DFT results

## Pb2CdTe3 in Immm, neutral Cd vacancy, 30-atom cell, from the pure elements
DFT (PBEsol) results
formation energy: 1.4 eV

## Y2Zr2N3 in P-1, no. 2, neutral N vacancy (next to 3 Y and 3 Zr), 35 atoms per supercell, pure elements as reference
BEEF-vdW results
remark: doubtful: it includes the strain energy of another functional's geometry
formation energy: 4.0 eV